Computed values

1. Zn3V2O8 (space group Cmce): r²SCAN (on a learned potential's structures, which DFT didn't relax again where its forces were small, with any size correction from that potential's own relaxations) interstitial H migration barrier along the lowest-energy path 0.4 eV
2. AlTaO4 (space group P2/c), ion: H, by: interstitial, directions: 1: r²SCAN (on a learned potential's structures, which DFT didn't relax again where its forces were small, with any size correction from that potential's own relaxations) interstitial H migration barrier along the lowest-energy path 1.222 eV
3. Magnéli phase V5O9: r²SCAN+U (on a learned potential's structures, which DFT didn't relax again where its forces were small, with any size correction from that potential's own relaxations) interstitial H migration barrier along the lowest-energy path 1.21 eV